DFT results

Task: estimate the r2SCAN with semicore states result for an In atom (bonded to 4 O at 2.03 to 2.18 Å) in amorphous InGaZnO4 (cooled at 3 K/ps) (defect-free, quenched sample 5) (remark: such values missed their lab check, which had only other elements; a learned potential made the glass).
Answer: nuclear quadrupole interaction constant C_Q(¹¹⁵In) -287 MHz